First-principles data

compound, system, theory, remark, result
a-InGaZnO (In:Ga:Zn = 5:1:6), "O atom (bonded to 2 In, 1 Ga and 1 Zn; 2.83 Å from the defect) at interstitial H (charge -1; as H on metal; nearest metals Zn at 1.6 Å, In at 2.0 Å, Zn at 3.0 Å, Ga at 3.1 Å and Zn at 3.2 Å)", r²SCAN, such values missed their lab check; a learned potential made the glass; usually not the lowest form at this charge, ¹⁷O NMR quadrupolar coupling parameter C_Q -2.98 MHz; EFG asymmetry parameter η 0.43
free-standing pristine hexagonal bilayer SiO2, -, r²SCAN+rVV10, -, E_HOMO vs. vacuum -8.43 eV; lowest unoccupied level relative to vacuum -2.34 eV
Mo(110) (clean surface), "tetrakis(dimethylamido)molybdenum adsorbed, 1.12 nm² of surface per supercell", r²SCAN+rVV10, the adsorbed molecule has a nearly broken bond, "Δμz of the cell on adsorption, with z along the outward normal and positive meaning positive end outward 1.07 e Å; ΔΦ_ads -1.78 eV; zero-point vibrational energy correction to E_ads 0.03 eV; molar entropy of adsorption (harmonic) at 250 °C and 1 bar -273 J/(mol K)"
hydroxylated monoclinic ZrO2(-111) with 4.5 bridging OH nm⁻², "reaction C4H9S* → C4H8 + S* + H* at a full inhibitor layer of butanethiol (bound by BuSH + OH* → C4H9S* + H2O; 3.0 per nm²), 1.33 nm² of surface per supercell", transition-state theory on rev-vdW-DF2//r²SCAN+rVV10, r2SCAN+rVV10 missed its lab check on layers' densities and losses; the loss may only thin the layer; with estimated vibrations, "lg(r_net / s⁻¹) per site, competing pathways excluded, T = 150 °C -12.3; lg(r_net / s⁻¹) per site, competing pathways excluded, T = 250 °C -7.5; lg(r_net / s⁻¹) per site, competing pathways excluded, T = 350 °C -4.1; lg(r_net / s⁻¹) per site, competing pathways excluded, T = 450 °C -1.7"